Relaxed structures from a DFT study of Sb at the coincidence interface of Cu(111) with Al-terminated α-Al2O3(0001)

They can include metastable forms and reference structures, such as a clean host or a free molecule. Learned potentials proposed many of the starting structures, and made any amorphous part.

A slab (Al32Cu94O48Sb), relaxed in r2SCAN with the first 29 atoms held:
175
Lattice="8.8491 2.1896 0 -6.3208 6.5688 0 0 0 36.88" pbc="T T F"
O 0.33 1.472 13.375
O -2.054 2.278 13.415
O 4.767 2.576 13.393
O 2.378 3.343 13.393
O -0.175 3.919 13.4
O -2.837 4.761 13.4
O 4.237 5.027 13.393
O -5.208 5.547 13.375
O 1.584 5.838 13.415
O -0.777 6.645 13.4
O -3.318 7.209 13.415
O 1.09 8.306 13.375
Al 1.89 1.812 13.943
Al 6.336 2.918 13.943
Al -1.263 5.108 13.944
Al 3.155 6.215 13.943
Cu -2.489 2.88 16.008
Cu 0.013 2.957 16.011
Cu -3.764 5.079 16.011
Cu 1.28 5.161 16.008
Cu -2.579 7.284 16.008
Cu -0.038 7.289 16.011
Cu 1.235 0.764 16.216
Cu 2.517 2.939 16.158
Cu 5.047 2.898 16.158
Cu 7.571 2.875 16.216
Cu 3.818 5.109 16.158
Cu 2.575 7.307 16.216
Cu -1.263 5.108 16.338
Al -3.159 3.283 6.5
Al 1.266 4.379 6.5
Al -6.319 6.568 6.5
Al -1.895 7.663 6.5
O -1.109 1.205 6.766
O 3.316 2.299 6.766
O 0.777 2.815 6.766
O -1.56 3.643 6.767
O 5.201 3.909 6.766
O -4.268 4.488 6.766
O 2.864 4.737 6.766
O 0.155 5.583 6.767
O -2.383 6.099 6.767
O -4.721 6.927 6.766
O 2.041 7.194 6.766
O -0.297 8.021 6.766
Al 1.898 1.824 7.718
Al 6.322 2.919 7.718
Al -1.263 5.108 7.72
Al 3.162 6.203 7.718
Al -0.631 2.554 7.954
Al 3.794 3.649 7.954
Al -3.791 5.838 7.954
Al 0.633 6.933 7.954
O 2.886 0.793 8.974
O 0.511 1.485 8.972
O 7.309 1.888 8.972
O 4.935 2.58 8.975
O 2.298 3.195 8.975
O -0.276 4.077 8.976
O 6.721 4.29 8.974
O -2.649 4.77 8.976
O 4.149 5.171 8.975
O 1.775 5.863 8.974
O -0.863 6.478 8.976
O 3.561 7.573 8.972
Al -3.159 3.284 9.879
Al 1.265 4.378 9.879
Al -6.319 6.568 9.873
Al -1.894 7.663 9.879
Al 1.899 1.825 10.303
Al 6.32 2.919 10.303
Al -1.263 5.108 10.305
Al 3.162 6.201 10.303
O -0.982 1.035 11.194
O 3.445 2.126 11.203
O 0.86 3.013 11.196
O -1.776 3.619 11.204
O 5.287 4.108 11.203
O -4.139 4.317 11.196
O 2.65 4.712 11.203
O 0.284 5.409 11.204
O -2.297 6.297 11.204
O -4.931 6.902 11.194
O 2.124 7.388 11.194
O -0.51 7.995 11.196
Al -0.633 2.554 12.204
Al 3.794 3.648 12.213
Al -3.79 5.84 12.204
Al 0.634 6.931 12.204
Al -6.319 6.568 12.437
Al 4.433 1.099 12.451
Al 1.267 4.37 12.451
Al 5.683 5.476 12.451
Cu -1.25 2.21 18.143
Cu -3.778 6.535 18.143
Cu 1.234 6.561 18.145
Cu 1.248 2.201 18.183
Cu 3.776 2.177 18.157
Cu 6.314 2.16 18.183
Cu -2.558 4.335 18.183
Cu 0.045 4.367 18.186
Cu 2.53 4.39 18.158
Cu 5.071 4.362 18.159
Cu -1.283 6.605 18.186
Cu 3.814 6.567 18.184
Cu 2.528 8.752 18.233
Cu 2.518 1.436 20.21
Cu -0.004 1.454 20.244
Cu 5.048 1.456 20.24
Cu -1.264 3.641 20.226
Cu 1.273 3.637 20.238
Cu 3.79 3.635 20.216
Cu 6.329 3.635 20.213
Cu -5.054 5.817 20.248
Cu -2.532 5.815 20.224
Cu -0.013 5.827 20.228
Cu 2.518 5.834 20.216
Cu 5.046 5.814 20.242
Cu 1.255 8.012 20.249
Cu 1.258 0.707 22.299
Cu -2.531 2.904 22.287
Cu -0.006 2.911 22.293
Cu 2.524 2.897 22.279
Cu 5.056 2.905 22.281
Cu 7.58 2.908 22.305
Cu -3.795 5.085 22.306
Cu -1.275 5.09 22.311
Cu 1.249 5.095 22.293
Cu 3.778 5.09 22.285
Cu -2.538 7.272 22.279
Cu -0.013 7.276 22.3
Cu 2.516 7.274 22.311
Cu 1.254 2.169 24.339
Cu 3.787 2.159 24.324
Cu 2.511 4.355 24.339
Cu 5.048 4.357 24.337
Cu -1.265 2.187 24.362
Cu 6.31 2.161 24.351
Cu -2.54 4.345 24.389
Cu -0.019 4.361 24.382
Cu -3.8 6.535 24.366
Cu -1.283 6.543 24.372
Cu 1.239 6.54 24.383
Cu 3.784 6.531 24.364
Cu 2.513 8.73 24.368
Cu 0 1.449 26.4
Cu 2.521 1.426 26.383
Cu 5.033 1.426 26.405
Cu 1.242 3.627 26.407
Cu 3.775 3.623 26.36
Cu 6.338 3.634 26.372
Cu -5.073 5.783 26.406
Cu 2.507 5.801 26.416
Cu 5.051 5.777 26.447
Cu 1.237 7.989 26.441
Cu -1.267 3.636 26.501
Cu -2.543 5.8 26.452
Cu -0.046 5.826 26.477
Cu 5.061 2.925 28.324
Cu 1.24 0.633 28.407
Cu 2.527 2.884 28.382
Cu 7.648 2.881 28.44
Cu -3.851 5.05 28.479
Cu 1.247 5.124 28.472
Cu 3.768 5.086 28.493
Cu 2.514 7.244 28.487
Cu -2.59 7.288 28.518
Cu -2.545 2.828 28.563
Cu 0.026 2.832 28.578
Cu -0.011 7.377 28.607
Sb -1.293 5.086 29.093
Cu 1.57 1.951 30.349
Cu 6.249 3.154 30.314
Cu 3.96 2.379 30.355
Cu 2.431 4.237 30.357
